DFT results

We ran scalar-relativistic ωB97M-V on a system of two uncharged Zn atoms in free space (lowest state found, E(AB) − E(A) − E(B)) (remark: not checked against measurements) and found that its V(r = 2 Å) is 1.837 eV, its V(r = 2.2 Å) is 0.906 eV, its V(r = 2.4 Å) is 0.445 eV, its V(r = 2.6 Å) is 0.210 eV and its V(r = 2.8 Å) is 0.088 eV.
When an interstitial Sn atom in zinc-blende InP (ground-state configuration along the migration path) is calculated with hybrid DFT (HSE06) (remark: a rival form or path lies close; the same calculation in r2SCAN missed its lab check), the one third of the trace of the isotropic elastic dipole tensor, Tr(P)/3, in the +2 charge state with the Fermi energy at the valence-band edge (positive if the defect expands the lattice) is 15.4 eV.
We ran HSE06 ΔSCF on r2SCAN+rVV10 geometries on a surface O atom (bonded to H and Hf, and to Al of the adsorbate; donating an H bond to O; 1.3 Å below the adsorbate-free surface's top heavy atom) beside intact adsorbed AlEt3 on OH-terminated amorphous HfO₂ (6.7 OH nm⁻²) (surface coverage 0.84 nm⁻²) (remark: its lab check passed, but had no case like this; one small patch, and a learned potential made the glass) and found that its O 1s XPS binding energy referred to the vacuum level of the surface before adsorption and calibrated to a single measured peak is 535.96 eV and its O 1s binding energy shift relative to the substrate peak is 1.61 eV.
When the reaction Ti(N(CH3)2)2* → Ti(N(CH3)2)* + N(CH3)2* on Si-terminated C49-TiSi2(021) (axes a < c < b) is calculated with rev-vdW-DF2 (remark: this method puts whole depositions too far uphill), the reaction energy with each species adsorbed separately is -0.30 eV.
We ran HSE06 ΔSCF on r2SCAN+rVV10 geometries on a Cl atom (bonded to In; Cl-In 2.36 Å) of intact adsorbed InCl3 on amorphous Al2O3 with 7.2 OH per nm² (coverage 0.90 per nm²) (remark: not checked against measurements; one small patch, and a learned potential made the glass; the surface is metastable, as it has a lower form; a bond of the surface opens) and found that its Cl 2p3/2 binding energy minus that of Cl bonded to In in gaseous InCl₃ is -2.95 eV.
We ran r2SCAN ΔSCF on r2SCAN+rVV10 geometries on a surface O atom (bonded to H and Si, and to Hf of the adsorbate; 0.2 Å below the adsorbate-free surface's top heavy atom) beside intact adsorbed HfI4 on surface of dried amorphous SiO₂, with exposed Si atoms under strain and 1.4 free OH per square nanometre (surface coverage 0.69 nm⁻²) (remark: its lab check passed, but had no case like this; one small patch, and a learned potential made the glass; the surface is metastable, as it has a lower form; at best metastable, as a reacted form is lower) and found that its O 1s XPS binding energy referred to the vacuum level of the surface before adsorption and calibrated to a single measured peak is 539.34 eV, its O 1s binding energy shift relative to the substrate peak is 1.17 eV, its initial-state component of the O 1s binding energy shift with respect to the substrate line is 1.39 eV and its O 1s final-state shift vs. the substrate line is -0.22 eV.
We ran harmonic transition-state theory on optB88-vdW//rev-vdW-DF2 on the elementary step Al(CH₃)₃F* + * → Al(CH₃)₂F* + CH₃* on Al-terminated RuAl(100) (remark: the same calculation in rev-vdW-DF2 missed its lab check on barriers; the saddle has no imaginary mode on a rigid slab) and found that its lg(k_fwd/s⁻¹) at 200 °C is 11.7, its lg(k_fwd/s⁻¹) at 300 °C is 11.9, its lg(k_fwd/s⁻¹) at 400 °C is 11.9 and its log10 of the reverse rate constant in s⁻¹ at 300 °C, per site at unit coverages is 8.3.
We ran ωB97X-D3(BJ) on the transition state of the gas-phase protolysis MoF6 + (CH3)2NNH2 → Mo(CH3N(CH3)NH)F5 + HF (singlet path) and found that its Mo···F separation in the bond undergoing cleavage is 2.22 Å, its Mayer bond index of the breaking Mo···F bond is 0.51, its H···N separation in the bond undergoing cleavage is 1.20 Å, its Mayer bond index of the breaking H···N bond is 0.51, its forming Mo–N bond length is 2.12 Å and its MBO of the forming Mo–N bond is 1.21.